Crystal  Case  Functional  Remark  Free-surface segregation energy from an interstitial site in bulk Ru (negative if bound), solute on the AlN fracture surface [eV]
B segregated to the coincidence interface between Ru(0001) and N-terminated wurtzite AlN(000-1)  one solute atom per 0.76 nm², matched at 4:3 surface cells, rotated by 30°, AlN strained by 0.5% and 0.5%  r2SCAN meta-GGA  not checked against measurements; an idealized interface, with no sites tried inside the AlN; includes a transfer of charge that parted faces wouldn't have  -4.24